PBEsol+D3 predicts that Be2Cd2STe3 (space group P-4m2) has a hole mass (harmonic mean over directions) of 0.246 m_e.
r2SCAN gives PbZn2CdSe2Te2 (space group Cm) a hole mass (harmonic mean over directions) of 0.648 m_e, a shear modulus (Hill average) of 11.29 GPa, a Young's modulus (Hill average) of 30.23 GPa, a highest zone-centre vibration of the computed cell of 222.9 cm⁻¹, a Poisson's ratio (Hill average) of 0.339 and a longitudinal speed of sound in a polycrystal of 2.750 km/s.
r2SCAN predicts that CdZn5SSe5 (space group Cm) has a hole mass (harmonic mean over directions) of 0.378 m_e, a shear modulus (Hill average) of 26.54 GPa, a Young's modulus (Hill average) of 69.92 GPa, a Poisson's ratio (Hill average) of 0.317 and a longitudinal speed of sound in a polycrystal of 4.375 km/s.
r2SCAN predicts that Na3Sr2CaAsSb2 (space group Amm2) has a hole mass (harmonic mean over directions) of 0.306 m_e, a highest zone-centre vibration of the computed cell of 212.5 cm⁻¹ and an energy of mixing from Na3Sr3AsSb2 and Na3Ca3AsSb2 in the P-62m structure of 1.661 meV/atom.
LDA predicts that Ba2ScLiO4 (space group P4/mmm) has a hole mass (harmonic mean over directions) of 0.895 m_e, a shear modulus (Hill average) of 27.17 GPa, a Young's modulus (Hill average) of 73.86 GPa, an elastic constant C11 of 199.3 GPa and an elastic constant C12 of 51.03 GPa.
r2SCAN+D3(BJ) predicts that CaLaAsS (space group R3m) has a hole mass (harmonic mean over directions) of 0.614 m_e.
optPBE-vdW predicts that KLiSe (space group P-6m2) (remark: doubtful) has a hole mass (harmonic mean over directions) of 1.001 m_e.
MS-B86bl predicts that Na2ScSbTe4 (space group P2/m) has a hole mass (harmonic mean over directions) of 0.286 m_e.
r2SCAN gives K2TaNb5O16 (space group P1) (remark: doubtful) a hole mass (harmonic mean over directions) of 2.136 m_e.
PBEsol gives In6P5As (space group P-4m2) a hole mass (harmonic mean over directions) of 0.089 m_e, a shear modulus (Hill average) of 31.28 GPa, a Young's modulus (Hill average) of 80.86 GPa, an elastic constant C11 of 113.8 GPa and an elastic constant C12 of 29.85 GPa.
r2SCAN predicts that MgHg2S3 (space group P3m1) has a hole mass (harmonic mean over directions) of 0.232 m_e.
r2SCAN+rVV10 predicts that SnGe3S3Te (space group Pm) has a hole mass (harmonic mean over directions) of 0.745 m_e and a highest zone-centre vibration of the computed cell of 317.9 cm⁻¹.
SCAN+rVV10 predicts that Cd2HgS2Se (space group Imm2) has a hole mass (harmonic mean over directions) of 0.178 m_e.
r2SCAN predicts that BaSr2SiO5 (space group Fmmm) (remark: doubtful) has a hole mass (harmonic mean over directions) of 1.098 m_e.
LDA gives Mg2SrO3 (space group P-3m1) a hole mass (harmonic mean over directions) of 0.824 m_e, a shear modulus (Hill average) of 82.89 GPa, a Young's modulus (Hill average) of 206.9 GPa, an elastic constant C11 of 227.7 GPa and an elastic constant C12 of 91.97 GPa.
PBEsol predicts that LaY3Ag4Te8 (space group P1) has a hole mass (harmonic mean over directions) of 0.358 m_e, a shear modulus (Hill average) of 20.35 GPa, a Young's modulus (Hill average) of 52.99 GPa, a highest zone-centre vibration of the computed cell of 184.3 cm⁻¹, an energy of mixing from YAgTe2 and LaAgTe2 in the P212121 structure of 2.913 meV/atom and a Poisson's ratio (Hill average) of 0.302.
r2SCAN+D3(BJ) predicts that GaPSiSe (space group P3m1) has a hole mass (harmonic mean over directions) of 0.362 m_e.
r2SCAN predicts that In2GaP2As (space group Cm) has a hole mass (harmonic mean over directions) of 0.148 m_e.
r2SCAN gives Rb4I3BrF4 (space group Amm2) a hole mass (harmonic mean over directions) of 1.304 m_e, a highest zone-centre vibration of the computed cell of 266.2 cm⁻¹ and an energy of mixing from RbBrF and RbIF in the I4/mmm structure of -5.874 meV/atom.
optB88-vdW+U gives HgZn3S3Se (space group P3m1) a hole mass (harmonic mean over directions) of 0.416 m_e.
r2SCAN gives Rb2LiIrBr6 (space group P-3m1) (remark: doubtful) a hole mass (harmonic mean over directions) of 2.162 m_e.
r2SCAN+rVV10 gives MgThIBr5 (space group Cm) a hole mass (harmonic mean over directions) of 2.010 m_e.
PBEsol gives In2LuAlSe5S (space group P1) a hole mass (harmonic mean over directions) of 0.714 m_e, a shear modulus (Hill average) of 26.58 GPa, a Young's modulus (Hill average) of 70.78 GPa, a highest zone-centre vibration of the computed cell of 311.8 cm⁻¹, an energy of mixing from In2LuAlS6 and In2LuAlSe6 in the R3 structure of 0.165 meV/atom and a Poisson's ratio (Hill average) of 0.331.
mTASK gives Ba3Y4O9 (space group R-3) a hole mass (harmonic mean over directions) of 1.352 m_e.